First-principles data

We ran HSE06 ΔSCF on r²SCAN geometries on an In atom (with a share of the trapped electrons; neighbours O at 2.10, 2.22, 2.30 and 2.49 Å; nearest metal Ga at 2.65 Å; 3.44 Å from the defect) at interstitial H (charge -1; as a hydroxyl; nearest metals Ga at 2.4 Å, Zn at 2.5 Å, Zn at 2.5 Å, Zn at 2.7 Å and Ga at 2.7 Å) in amorphous In-Ga-Zn oxide (In:Ga:Zn = 1:3:2) (remark: not checked against measurements; a learned potential made the glass; metals trap two of the electrons, and in HSE06 such forms are almost never as stable as charge +1; includes a lasting rearrangement of the glass; without the cell's charged background, about 0.2 eV higher per unit of positive charge) and found that its In 3d XPS binding energy shift vs. the mean over In atoms in the defect-free film is -0.39 eV. We ran LDA on polar Pca2₁ HfO2 with cation-site fractions of 6.25% La and 3.12% Mo (σ = 0, Hf29La2MoO64 SQS (one configuration), homogeneous P reversal through P4_2/nmc) (remark: the same calculation in r2SCAN+rVV10 missed its lab check; real films switch at far lower fields) and found that its theoretical intrinsic coercivity from the steepest slope of the polarization-reversal path, forward is 12.1 MV/cm and its ideal coercive field from the steepest point of the switching energy profile, backward is 14.0 MV/cm. When an O atom (bonded to 2 In and 1 Ga; 3.38 Å from the defect) at an O vacancy holding one H (charge +1; as H on metal; the missing O was bonded to 1 In and 3 Zn; nearest metals Zn at 1.9 Å, Zn at 2.3 Å, In at 2.6 Å, Zn at 2.9 Å and Ga at 3.2 Å) in melt-quenched amorphous InGaZnO4 (quench rate 270 K/ps) is calculated with r²SCAN (remark: such values missed their lab check; a learned potential made the glass; includes a lasting rearrangement of the glass), the nuclear quadrupole coupling constant C_Q of ¹⁷O is 2.25 MHz and the EFG asymmetry parameter η is 0.73. When the aqueous equilibrium [TeO2(OH)]⁻ + H2O ⇌ [TeO2(OH)2]²⁻ + H⁺ is calculated with DLPNO-CCSD(T)/CBS//B3LYP-D4 plus ωB97M-V/SMD solvation with no outer waters and a literature proton hydration energy (remark: the same calculation in ωB97M-V/SMD missed its lab check; the method's mean absolute error on like measurements is 4.4 log units), the acid ionization constant (pK_a) at 25 °C is 23.4. When the contact between (111)-oriented fcc Cu and (0001)-oriented hcp Ru (stack order bottom → top, 13:12 coincidence-lattice match, strained by at most 1.4%, twist angle 16° between consecutive crystals' close-packed rows) is calculated with RPBE (remark: the same calculation in r2SCAN missed its lab check; an idealized interface), the W_adh, Ru on Cu is 2.57 J/m². When a-Ga-Zn-O (Ga:Zn = 1:2) containing an O_i defect (at a site where it rests at charge 0 as a peroxide ion, with O bonded to Zn at 1.97 Å, Zn at 2.04 Å, Zn at 2.20 Å, and O bonded to Zn at 2.01 Å, Ga at 2.20 Å, Zn at 2.50 Å, Fermi level at the conduction band minimum, against ½O2) is calculated with DD-PBE0 (remark: a learned potential made the glass; not checked against measurements, and a related check on crystals missed; one site in one model; includes a lasting rearrangement of the glass), the formation energy at charge -2 is -2.42 eV. When wurtzite ZnO doped with 25% Sr on the cation sites (cell and ions relaxed to zero stress, single Zn36Sr12O48 SQS cell) is calculated with GGA-PBEsol (remark: the same calculation in r2SCAN+rVV10 missed its lab check), the ε∞,⊥ is 4.54 and the optical dielectric constant along the c-axis is 4.58. When surface decomposition of SiH2F* to SiHF* + H* on the Si termination of Mo5Si3(110) is calculated with r²SCAN+rVV10//rev-vdW-DF2 (remark: the same calculation in rev-vdW-DF2 missed its lab check; the barrier may be too low, as DFT didn't follow the whole path), the activation energy from the adsorbed reactant is 0.61 eV. We ran PBEsol ΔSCF on r²SCAN+rVV10 geometries on a surface Hf atom (bonded to 6 O, and to S of the adsorbate; 2.0 Å below the adsorbate-free surface's top heavy atom; one of 2 alike) beside the adsorbed product of the step OH* + EtSH → SEt* + H2O on hydroxylated m-HfO2(-111) with terminal and bridging OH coverages of 2.3 and 2.3 nm⁻² (adsorbed at a surface density of 0.76 × 10¹⁴ per cm²) (remark: its lab check passed, but had no case like this; the product may have lower forms; less sure for a transition metal in a compound) and found that its Hf 4f7/2 CLS relative to the substrate component is -0.03 eV. When the band of the antisymmetric Si-N stretch of N bonded to two C and Si (one mode per cell) at the reacting site after the step N-H* + SiMe2(NMe2)2 → N-SiMe(NMe2)2* + CH4 on β-Si3N4(0001) surface terminated with 6.0 NH2 and 6.0 NH per nm² (simulation cell of 1.5 nm²) is calculated with rev-vdW-DF2 (remark: such values missed their lab check in r2SCAN+rVV10; the product may have lower forms), the vibrational frequency in the harmonic approximation is 655 cm⁻¹. When the reaction COH* → OH* + C* on Si-terminated tetragonal WSi2(112) is calculated with rev-vdW-DF2 (remark: the surface itself rearranges), the C-O bond length in the transition state (breaking bond) is 1.73 Å, the transition-state imaginary-mode wavenumber with immobile slab atoms, sign dropped is 368 cm⁻¹, the net adsorbate charge at the transition state from Bader analysis is -2.00 e and the zero-point vibrational energy correction to the forward reaction barrier is -0.04 eV. When a near-interface interstitial H atom in the Al2O3-on-Al0.25Ga0.75N(0001) stack (2.4 Å into the amorphous Al2O3 from interface 1, the Ga face, (0001), of Al0.25Ga0.75N against Al2O3, bonded to 1 O at charge +1, bonded to 3 Al at charge -1, Fermi level at the VBM of Al0.25Ga0.75N, against H2 molecules) is calculated with r²SCAN (remark: one site in one model; its depth differs with its charge; not checked against measurements), the formation energy of the defect with charge q = +1 is -1.68 eV. When a free-standing (100) film of 6 cation layers cut from monoclinic (P21/c) Hf0.5Zr0.5O2 (Hf and Zr in alternate planes, with 1 × (O added as a peroxide) on each face per 27 Å² cell) is calculated with r²SCAN+rVV10 (remark: not checked against measurements; rough), the ΔE(S→T) is 3.4 eV. We ran optB88-vdW//rev-vdW-DF2 on the reaction H2* + F* → HF* + H* on Si-terminated C49-TiSi2(021) (axes a < c < b) (remark: not checked against measurements) and found that its surface reaction energy ΔE, each adsorbate in its own cell is 0.80 eV. We ran LAK on r²SCAN geometries on a Ga atom (bonded to 5 O; 3.82 Å from the defect) at interstitial H (charge -1; as H on metal; nearest metals Zn at 1.6 Å, In at 1.9 Å, In at 3.0 Å, Zn at 3.3 Å and Zn at 3.3 Å) in a-InGaZnO (In:Ga:Zn = 2:2:1) (remark: such values missed their lab check; a learned potential made the glass; usually not the lowest form at this charge; includes a lasting rearrangement of the glass) and found that its ⁷¹Ga NMR quadrupolar coupling parameter C_Q is -9.8 MHz. When the metal atom (of those within 4 Å) whose 1s level changes most at an O vacancy (charge +2) in a-InGaZnO (In:Ga:Zn = 4:1:1) is calculated with HSE06 ΔSCF on r²SCAN geometries (remark: not checked against measurements; a learned potential made the glass; without the cell's charged background, about 0.2 eV higher per unit of positive charge; most sites include a lasting rearrangement of the glass), the In 3d ⟨ΔEb⟩ over 13 In sites (zero at the mean In binding energy of the film without defects) is 0.36 eV, the In 3d XPS binding-energy shift from the element's average in the defect-free film (lowest of 13 sites occupied by In) is -0.66 eV and the highest indium 3d binding-energy shift among the 13 sites occupied by indium, with that element's mean in the defect-free film taken as zero is 0.92 eV.